We ran DD-PBE0 on HSE06 geometries on Sc on Hf's site next to Ti on Hf's site in monoclinic HfO2 [P21/c] (charge 0, spin 1/2, about C1 symmetry, nucleus: Hf with 7 O at 2.03 to 2.22 Å, 2.15 Å from the atom with the most spin) (remark: a lower, rearranged state exists; the isotropic part lacks core polarization) and found that its A_iso(¹⁷⁷Hf) is -17.4 MHz and its ¹⁷⁷Hf dipolar HFC A_dip (A∥ = A_iso + 2A_dip) is -0.65 MHz.
When N_O–N_O in ordered Hf0.5Zr0.5O2 [Pc] (polar orthorhombic phase, Hf and Zr in alternate (001) planes, charge -1, spin 1/2, on the O site with 2 Hf and 1 Zr at a mean 2.11 Å and the O site with 2 Hf and 2 Zr at a mean 2.19 Å, about C1 symmetry, nucleus: Hf with 6 O at 2.04 to 2.25 Å and 1 N at 2.17 Å, 2.17 Å from the atom with the most spin) is calculated with r²SCAN on HSE06 geometries (remark: this charge is never the stable one; the isotropic part lacks core polarization), the A_iso(¹⁷⁷Hf) is -20.8 MHz and the ¹⁷⁷Hf dipolar HFC A_dip (A∥ = A_iso + 2A_dip) is -0.68 MHz.
We ran DD-PBE0 on HSE06 geometries on V_Hf–Si_Hf in zircon-type HfSiO4 (charge 0, spin 1, about C1 symmetry, nucleus: Hf with 8 O at 1.98 to 2.38 Å, 3.98 Å from the atom with the most spin) (remark: the isotropic part lacks core polarization) and found that its A_iso(¹⁷⁷Hf) is -5.78 MHz and its ¹⁷⁷Hf dipolar HFC A_dip (A∥ = A_iso + 2A_dip) is -0.23 MHz.